Simulation summary

| Formula | Space group | Functional | Result |
|---|---|---|---|
| NiGdO3 | R-3c, no. 167 | r2SCAN | ΔE_f -2.44 eV/atom |
| RuFe8Si15 | I4mm, no. 107 | r2SCAN | D(E) averaged from about 0.4 eV below to about 0.4 eV above E_F 0.365 states/eV per atom |